zinc at the Σ7 (0001) twist grain boundary in hexagonal close-packed ruthenium, substituting for Ru 1.1 Å from the boundary plane, one solute atom per 1.33 nm² by r2SCAN meta-GGA (remark: this method missed its lab check) => segregation energy from a substitutional site in bulk Ru (negative if bound) -0.56 eV
Ni at the coincidence interface of Ru(0001) with O-terminated α-quartz SiO2(0001), substituting on the most open Ru site, one solute atom per 0.82 nm², matched at 13:4 surface cells, rotated by 13.9°, SiO2 strained by -0.9% and -0.9% by r2SCAN meta-GGA (remark: not checked against measurements; an idealized interface, with no sites tried inside the SiO2) => segregation energy from a substitutional site in bulk Ru (negative if bound) -0.51 eV
Cl at the coincidence interface of Ru(0001) with N-terminated wurtzite AlN(000-1), one solute atom per 0.76 nm², matched at 4:3 surface cells, rotated by 30°, AlN strained by 0.5% and 0.5% by DFT (PBEsol) (remark: not checked against measurements; an idealized interface, with no sites tried inside the AlN) => segregation energy from a substitutional site in bulk Ru (negative if bound) (most stable site) -2.10 eV
niobium segregated at the Ru(0001)∥Si-terminated 3C-SiC(111) coincidence interface, one solute atom per 0.76 nm², matched at 4:3 surface cells, rotated by 30°, SiC strained by 1.4% and 1.4% by RPBE (remark: not checked against measurements; an idealized interface, with no sites tried inside the SiC) => segregation energy from a substitutional site in bulk Ru (negative if bound) (most stable site) -0.91 eV
Pd at the Ru/TiN coincidence phase boundary, (0001) plane of Ru against the Ti-terminated (111) plane of TiN, substituting on the most open Ru site, one solute atom per 1.01 nm², matched at 16:13 surface cells, rotated by 13.9°, TiN strained by 0.3% and 0.3% by r2SCAN meta-GGA (remark: not checked against measurements; an idealized interface, with no sites tried inside the TiN) => segregation energy from a substitutional site in bulk Ru (negative if bound) -0.54 eV